According to r2SCAN+rVV10, the reaction GaMe3 → GaMe2* + Me* (dissociative adsorption) on unpassivated Ru(0001) surface (1.01 nm² surface cell) (remark: not checked against measurements; other bonds change too) has a reaction energy (from the separated reactants to the product) of -3.04 eV.